formula & symmetry & case & theory & remark & result \\
\hline
Cu₂Ti₄O & Fd-3m, #227 & Zr-for-Ti substitution (ZrTi) (6-fold site), 1/16 substitution & MACE-MPA-0 (machine-learned potential) & - & substitution energy E_sub 0.52 eV \\
Sn₃AuCa₃Ge₂ & P-62m, #189 & - & PBEsol & - & average DOS within approximately ±0.2 eV of the Fermi level 0.421 states/eV per atom \\
Zn4S3Te & Cm & - & PBEsol & - & optical transition energy (median) 5.417 eV \\
Cd2OS & Cm & (010) surface, 5.8 Å film & LDA & - & calculated band gap 1.14 eV \\
Cu₃Co₂Ti₃ & P-62m, #189 & (10-10) face, 11.2 Å thick & HSE06 & doubtful: it includes the strain energy of another functional's geometry & specific surface energy 2.75 J m-2 \\
Zn₂CaBaGe₂ & P-3m1, #164 & (11-20) face, 6.5 Å thick & PBEsol & doubtful: the average over energy may be far from the value at the Fermi level itself, and can even change the other way & average DOS within approximately ±0.2 eV of the Fermi level 0.410 states/eV per atom \\
β-cadmium(II) oxalate & - & B-for-C substitution (BC), 1/8 substitution & MACE-MPA-0 (machine-learned potential) & - & substitution energy E_sub -1.12 eV \\
TiHf₂O₆ & P4₂/mnm, #136 & Zr-for-Ti substitution (ZrTi), 1/4 substitution & HISS+SOC & - & calculated max. energy gap near EF 5.203 eV; calculated ε(lowest unoccupied) − ε(highest occupied) 5.203 eV \\
AlTa₂ & I4₁/amd, #141 & (001) face, 19.4 Å thick & v2-sregTM & - & work function φ 4.60 eV \\
NdRu2Ge2 & I4/mmm & (100) surface, 4.2 Å film & r2SCAN & - & work function φ 4.28 eV \\
wurtzite magnesium telluride & - & As-for-Mg substitution (AsMg), 1/18 substitution & TPSS & - & total spin moment per cell 1 Bohr magnetons; maximum local spin moment 0.309 Bohr magnetons \\
Ge₂SbAsF₁₀ & P1, #1 & - & LDA & doubtful: it includes the strain energy of another functional's geometry & excess enthalpy over a mechanical mixture of P1 GeSbF₅ and P1 GeAsF₅ 1.172 meV per atom \\
Mn₂PbCl₆ & P-31m, #162 & - & PBEsol & - & conduction-band effective mass 1.20 m_0 \\
Cd₂OSe & Cmc2₁, #36 & (100) face, 3.7 Å thick & r2SCAN & - & conduction band minimum below the vacuum level 3.90 eV \\
MnY₆As₂ & P-62m, #189 & - & MACE-MPA-0 (machine-learned potential) & - & arithmetic mean of the Voigt and Reuss shear moduli 32.18 GPa; VRH Young's modulus 81.52 GPa; elastic stiffness c11 104.5 GPa; elastic stiffness c12 48.60 GPa; elastic stiffness c13 36.71 GPa; elastic stiffness c33 79.24 GPa \\
MgGaAlO4 & Imma & - & B3PW91 & - & calculated band gap 6.01 eV \\
NbSeO₅ & P1, #1 & neutral interstitial Ar (Arᵢ), 28-atom cell, μi = μi(pure element) & optB88-vdW & doubtful: it includes the strain energy of another functional's geometry & energy of formation 1.78 eV \\
Sn₂Ga₃RhY₃ & P-62m, #189 & - & PBEsol & - & average DOS within approximately ±0.2 eV of the Fermi level 0.309 states/eV per atom; arithmetic mean of the Voigt and Reuss shear moduli 50.93 GPa; VRH Young's modulus 126.4 GPa; elastic stiffness c11 124.8 GPa; elastic stiffness c12 51.15 GPa; elastic stiffness c13 56.40 GPa \\
AlWO₄ & C2/m, #12 & P-for-O substitution (PO) (site 1 of 3), P doping level: 6.25% & HSE06 & doubtful: the run may have ended in a false, metastable or unconverged electronic or spin state & calculated max. energy gap near EF 0.732 eV; calculated ε(lowest unoccupied) − ε(highest occupied) 0.000 eV; total spin moment per cell 0.000 Bohr magnetons; maximum local spin moment 0.000 Bohr magnetons \\
PbSn₂Cd₃As₃Sb₃ & Cm, #8 & - & PBEsol & - & average DOS within approximately ±0.4 eV of the Fermi level 0.154 states/eV per atom; arithmetic mean of the Voigt and Reuss shear moduli 15.62 GPa; VRH Young's modulus 41.88 GPa; maximum phonon frequency at Γ (simulation cell) 216.2 cm^-1; excess enthalpy over a mechanical mixture of R3m CdSnAsSb and R3m CdPbAsSb -0.653 meV per atom; Poisson's ratio (Hill) 0.341 \\
SrIrZnSn & R3m & (11-20) surface, 4.4 Å film & r2SCAN & - & specific surface energy 0.90 J m-2 \\
rhombohedral graphite (carbon) & - & - & HISS & doubtful: the k-points may have missed a band edge, or a crossing of bands & calculated ε(lowest unoccupied) − ε(highest occupied) 0.047 eV \\
PdPtIn2F12 & C2/m & - & r2SCAN+D3(BJ) & - & density ρ 5.716 g/cm^3; mean nearest-neighbour (NN) spacing 1.982 Å; unit-cell edge length a 10.73 Å; b lattice parameter 8.047 Å; unit-cell parameter c 5.229 Å; interaxial angle β in the conventional cell 102.3 deg \\
CdTlSbBr₆ & P312, #149 & (11-20) face, 14.3 Å thick & LDA & doubtful: it includes the strain energy of another functional's geometry & specific surface energy 0.22 J m-2 \\